Computed values

CuHg2AlTe4 in I-42m by r2SCAN+rVV10 => formation energy -0.27 eV atom⁻¹
Rb2CdCl4 in I4/mmm by r2SCAN+rVV10 => formation energy -1.95 eV atom⁻¹
NaPbI3 in P3m1 by r2SCAN+rVV10 => formation energy -0.94 eV atom⁻¹
Hf2ReOs in Fm-3m by r2SCAN => formation energy -0.56 eV atom⁻¹
PbSb2O6-type SrSb2O6 in P-31m by r2SCAN+rVV10 => formation energy -2.14 eV atom⁻¹
KPd3H in Pm-3m by r2SCAN+rVV10 => formation energy 0.10 eV atom⁻¹
Ba2OsO4 in I4/mmm by r2SCAN+rVV10 => formation energy -2.29 eV atom⁻¹
HgZnSeS in P3m1 by r2SCAN+rVV10 => formation energy -0.53 eV atom⁻¹
HgCrO2F4 in C2 by r2SCAN+rVV10 => formation energy -1.82 eV atom⁻¹
SrPt in P63/mmc by r2SCAN => formation energy -0.91 eV atom⁻¹
Li2PbCl6 in P-31m by r2SCAN+rVV10 => formation energy -1.46 eV atom⁻¹
delafossite AgInO2 in R-3m by r2SCAN+rVV10 => formation energy -1.27 eV atom⁻¹
Ba2BiMgO6 in Fm-3m by r2SCAN => formation energy -2.18 eV atom⁻¹
MgNiSn in Pnma by r2SCAN => formation energy -0.22 eV atom⁻¹
CsCa(CN)3 in Fm-3m by r2SCAN+rVV10 => formation energy -0.39 eV atom⁻¹
Eu2Cu4As5 in I4/mmm by r2SCAN => formation energy -0.57 eV atom⁻¹